Simulation summary

CuBi in P63/mmc | DFT (PBEsol) | wavenumber of the lowest-lying optical phonon at the Brillouin zone centre (negative if imaginary) 63.13 1/cm
CuGaAsBr in I212121 | PET-MAD-S 1.6 (machine-learned potential) | wavenumber of the lowest-lying optical phonon at the Brillouin zone centre (negative if imaginary) 49.09 1/cm
Al3P2As in #119 | PET-OMAD-S (machine-learned potential) | wavenumber of the lowest-lying optical phonon at the Brillouin zone centre (negative if imaginary) 98.16 1/cm
hcp metallic silver in #194 | r2SCAN meta-GGA | wavenumber of the lowest-lying optical phonon at the Brillouin zone centre (negative if imaginary) 66.90 1/cm
B2NP in P3m1 | DFT-LDA | wavenumber of the lowest-lying optical phonon at the Brillouin zone centre (negative if imaginary) 279.0 1/cm
AuCd4 in Ccce | revPBE+D3(BJ) | wavenumber of the lowest-lying optical phonon at the Brillouin zone centre (negative if imaginary) -25.89 1/cm
Cr3Fe3Sn2 in #187 | PET-OMat-S (machine-learned potential) | wavenumber of the lowest-lying optical phonon at the Brillouin zone centre (negative if imaginary) 88.93 1/cm
MgZrN2 in Ima2 | PET-MAD-S 1.6 (machine-learned potential) | wavenumber of the lowest-lying optical phonon at the Brillouin zone centre (negative if imaginary) -177.4 1/cm
yttrium indate in #155 | MACE-MPA-0+D3(BJ) (machine-learned potential) | wavenumber of the lowest-lying optical phonon at the Brillouin zone centre (negative if imaginary) 127.4 1/cm
Li6ZnO4 in #137, +1.5% equibiaxial strain in (001), other strain components zero | DFT (PBE) | wavenumber of the lowest-lying optical phonon at the Brillouin zone centre (negative if imaginary) 132.3 1/cm
antimony(III) iodide, 2D form, in-plane εxx = εyy = +0.8% | PET-OMat-S (machine-learned potential) | wavenumber of the lowest-lying optical phonon at the Brillouin zone centre (negative if imaginary) 27.31 1/cm
YAl2N3 in #156 | DFT (PBEsol) | wavenumber of the lowest-lying optical phonon at the Brillouin zone centre (negative if imaginary) 76.49 1/cm | mean electronic dielectric constant ε∞ 6.156 | long-wavelength refractive index n∞ averaged over polarisation directions 2.481 | ne − no -0.163
cobalt monoselenide in #194 | PET-OMat-S (machine-learned potential) | wavenumber of the lowest-lying optical phonon at the Brillouin zone centre (negative if imaginary) 84.64 1/cm
half-Heusler TaFeSb in F-43m | DFT (PBEsol) | wavenumber of the lowest-lying optical phonon at the Brillouin zone centre (negative if imaginary) 184.6 1/cm
BaH2 in Pnma, -1.2% uniaxial strain along [100] | DFT (PBEsol) | wavenumber of the lowest-lying optical phonon at the Brillouin zone centre (negative if imaginary) 62.30 1/cm | mean electronic dielectric constant ε∞ 4.635 | long-wavelength refractive index n∞ averaged over polarisation directions 2.153
TlAlF4 in P4/mmm, -1.5% uniaxial strain along [001] | DFT (PBEsol) | wavenumber of the lowest-lying optical phonon at the Brillouin zone centre (negative if imaginary) 21.40 1/cm | mean electronic dielectric constant ε∞ 2.839
MgSnZn2O4 in #111 | DFT (PBE) | wavenumber of the lowest-lying optical phonon at the Brillouin zone centre (negative if imaginary) 103.6 1/cm
InAl2BSb4 in #160 | PET-MAD-S 1.6 (machine-learned potential) | wavenumber of the lowest-lying optical phonon at the Brillouin zone centre (negative if imaginary) 31.65 1/cm
CoNi3GeSi in #156 | PET-OMat-S (machine-learned potential) | wavenumber of the lowest-lying optical phonon at the Brillouin zone centre (negative if imaginary) 104.3 1/cm
NbW in Cmmm, -0.75% uniaxial strain along [010] | optB88-vdW | wavenumber of the lowest-lying optical phonon at the Brillouin zone centre (negative if imaginary) 159.1 1/cm
WO3 in Pm-3m, +1.5% biaxial strain in the (110) plane | DFT (PBE) | wavenumber of the lowest-lying optical phonon at the Brillouin zone centre (negative if imaginary) -342.9 1/cm
CaGa2P2 in #194, +2.4% equibiaxial strain in (0001), other strain components zero | DFT (PBE) | wavenumber of the lowest-lying optical phonon at the Brillouin zone centre (negative if imaginary) 55.94 1/cm
TaSiCSn in #25 | DFT (PBEsol) | wavenumber of the lowest-lying optical phonon at the Brillouin zone centre (negative if imaginary) 76.22 1/cm
In2AlAs2Sb in #156, under an applied pressure of 6 GPa | DFT (PBEsol) | wavenumber of the lowest-lying optical phonon at the Brillouin zone centre (negative if imaginary) 19.28 1/cm
ZrSnS4 in #65 | DFT (PBE) | wavenumber of the lowest-lying optical phonon at the Brillouin zone centre (negative if imaginary) -63.73 1/cm
GeSi2 in #74, under an applied pressure of 1.5 GPa | PET-OMat-S (machine-learned potential) | wavenumber of the lowest-lying optical phonon at the Brillouin zone centre (negative if imaginary) 100.6 1/cm
AlInGa4As6 in #8, +3.6% equibiaxial strain in (001), other strain components zero | DFT (PBEsol) | wavenumber of the lowest-lying optical phonon at the Brillouin zone centre (negative if imaginary) 57.03 1/cm
Ba2BiTaS6 in #148 | PET-OMat-S (machine-learned potential) | wavenumber of the lowest-lying optical phonon at the Brillouin zone centre (negative if imaginary) -68.04 1/cm
Sb2Se2Te in R-3m | PBE+D3 | wavenumber of the lowest-lying optical phonon at the Brillouin zone centre (negative if imaginary) 56.39 1/cm
Ca2ZrTiO6 in #123 | rigid-ion Morse (force field) | wavenumber of the lowest-lying optical phonon at the Brillouin zone centre (negative if imaginary) -197.9 1/cm
BAl3Sb2As2 in #38 | MACE-MPA-0 (machine-learned potential) | wavenumber of the lowest-lying optical phonon at the Brillouin zone centre (negative if imaginary) 44.46 1/cm
titanium diboride in #191, constrained to the HfB2 lattice | DFT (PBEsol) | wavenumber of the lowest-lying optical phonon at the Brillouin zone centre (negative if imaginary) 365.8 1/cm